DFT results

When InSc2N3 [P-3m1] is calculated with PBE, the density is 5.703 g/cm³, the average nearest-neighbor distance is 2.270 Å, the unit-cell edge length a is 3.250 Å, the cell parameter along the c axis is 7.857 Å and the average of the 6 shortest interatomic distances from the In site is 2.333 Å.
When GaIn3NSb3 [Amm2] is calculated with r2SCAN, the density is 5.896 g/cm³, the average nearest-neighbor distance is 2.418 Å, the unit-cell edge length a is 4.221 Å, the b-axis length is 8.635 Å, the cell parameter along the c axis is 12.26 Å and the average of the 4 shortest interatomic distances from the N site is 2.299 Å.
When NiIr2Si6 [I4/mmm] is calculated with PBEsol, the density is 7.793 g/cm³, the average nearest-neighbor distance is 2.398 Å, the unit-cell edge length a is 3.934 Å, the cell parameter along the c axis is 16.84 Å and the average of the 8 shortest interatomic distances from the Ir site is 2.447 Å.
When hexagonal zirconium monophosphide [P6_3/mmc] is calculated with PBEsol, the density is 5.608 g/cm³, the average nearest-neighbor distance is 2.594 Å, the unit-cell edge length a is 3.659 Å, the cell parameter along the c axis is 12.48 Å and the average of the 6 shortest interatomic distances from the Zr site is 2.628 Å. When it is measured, the density is 5.57 g/cm³ (β, X-ray) and a = 3.677, c = 12.53 Å (β, γ'-MoC type).
We ran PBEsol on IrPt3Al4 [Pm] and found that its density is 12.29 g/cm³, its average nearest-neighbor distance is 2.524 Å, its unit-cell edge length a is 5.350 Å, its b-axis length is 4.136 Å, its cell parameter along the c axis is 5.408 Å and its interaxial angle β in the conventional cell is 90.07 °.
When ordered Sn0.5Si0.5S2 [F-43m] is calculated with PBE, the density is 1.516 g/cm³, the average nearest-neighbor distance is 2.186 Å, the unit-cell edge length a is 10.64 Å and the mean distance between the S site and its first-shell neighbors is 2.128 Å.
We ran PBE on Ga4YN5 [R-3m] and found that its density is 6.749 g/cm³, its average nearest-neighbor distance is 2.192 Å, its unit-cell edge length a is 3.141 Å, its cell parameter along the c axis is 37.83 Å and its average of the 6 shortest interatomic distances from the Ga site is 2.182 Å.
When BiHg2Br [R3m] is calculated with PBE+D3(BJ), the density is 7.731 g/cm³, the average nearest-neighbor distance is 2.891 Å, the unit-cell edge length a is 4.921 Å, the cell parameter along the c axis is 21.20 Å and the average of the 4 shortest interatomic distances from the Bi site is 2.838 Å.